Calculations on cubic La₃CAs in Pm-3m (constrained to the La₃CSb lattice) with PBEsol+SOC yield a density of states within about 0.2 eV of the Fermi energy of 0.775 states/eV per atom.
With DFT-r2SCAN, we obtain for tetragonal Ti₄GaSi in I422 a density of states within about 0.2 eV of the Fermi energy of 0.796 states/eV per atom, a Drude plasma energy ħω_p averaged over directions of 3.566 eV, a Drude plasma frequency for light polarized in the basal plane of 2.800 eV, a Drude ħω_p (c-axis component) of 4.740 eV, a product of resistivity and electron mean free path, averaged over directions of 13.33 10⁻¹⁶ Ω m² and an in-plane ρ0 × λ (⊥ c) of 19.94 10⁻¹⁶ Ω m².
With AM05, we obtain for tetragonal K₂BaPtO₄ in I-4m2 a density of states within about 0.2 eV of the Fermi energy of 1.378 states/eV per atom.
With PBEsol+SOC, we obtain for TaW2Ti2 in I4/mmm (on the lattice of TaW2Mo2) a density of states within about 0.2 eV of the Fermi energy of 1.293 states/eV per atom.